Simulation summary

Calculations on Cs2CeUSe6 (Fm-3m) with r2SCAN+rVV10 yield a net magnetization of 0.00 μB/atom.
Calculations on La5YN5 (C2/m) with r2SCAN meta-GGA (remark: metallic, and in good metals electrons carry most of the heat) yield a bulk modulus divided by modulus of rigidity of 1.63, a speed of sound (longitudinal) of 5.36 km s⁻¹, a transverse sound velocity of 3.11 km s⁻¹, an average speed of sound of 3.46 km s⁻¹, a Debye temperature of 383 K and a minimal lattice thermal conductivity (k<sub>min</sub>) of 0.89 W/m·K.
With r2SCAN meta-GGA, we obtain for Cu<sub>3</sub>PtY<sub>4</sub> (Pmm2, No. 25) a D(E<sub>F</sub>) with spin-orbit interaction of 0.69 per eV per atom and a cohesive energy per atom with spin-orbit coupling (SOC) of 4.67 eV per atom.
With r2SCAN+rVV10, we obtain for BiY<sub>3</sub>Tl<sub>4</sub>S<sub>8</sub> (R-3m, No. 166) a minimum yttrium–sulfur bond distance d<sub>min</sub> of 2.75 Å, a minimum bismuth–sulfur bond distance d<sub>min</sub> of 2.81 Å and a minimum thallium–sulfur bond distance d<sub>min</sub> of 3.17 Å.